At the r2SCAN meta-GGA level, Eu2H3Cl (P-3m1, No. 164) shows an energy above the convex hull of 10 meV/atom, an E_coh per atom of 3.33 eV per atom and a ρ_calc of 6.01 g/cm^3.

At the r2SCAN meta-GGA level, orthorhombic In2W3O12 shows a band center of the strongest IR absorption of 876 1/cm, a maximum IR mode intensity of 3067 km/mol, an IR intensity summed over all modes of 11615 km/mol and a highest LO frequency of the IR-active modes of 1027 1/cm.